formula; case; method; remark; ⁶⁹Ga isotropic hyperfine coupling [MHz]; anisotropic part (A∥ − a_iso)/2 of the ⁶⁹Ga hyperfine interaction [MHz]
α-GaN; V(N)-Sc(Ga), charge -1, spin 1, about Cs symmetry, nucleus: Ga with 4 N at 1.92 to 1.95 Å, 5.42 Å from the atom with the most spin, mean of 2 alike; DD-PBE0 on HSE06 geometries; "the ground state is unsure; the isotropic part lacks core polarization"; 37.9; 1.99
zinc-blende GaAs; O(As)-As(Ga), charge 0, spin 1/2, about C3v symmetry, nucleus: Ga with 1 O at 1.98 Å and 3 As at 2.45 to 2.51 Å, 3.82 Å from the atom with the most spin, mean of 3 alike; DD-PBE0 on HSE06 geometries; "this charge is never the stable one; the cell is far too small for this state; the isotropic part lacks core polarization"; 397; 5.81
β-Ga2O3; V(O)-V(O), charge +1, spin 1/2, on the O site with 3 Ga at a mean 1.91 Å and the O site with 3 Ga at a mean 1.87 Å, about C1 symmetry, nucleus: Ga with 4 O at 1.83 to 1.91 Å, 5.79 Å from the atom with the most spin; HSE06; "this charge is never the stable one; the isotropic part lacks core polarization"; 37.5; 1.49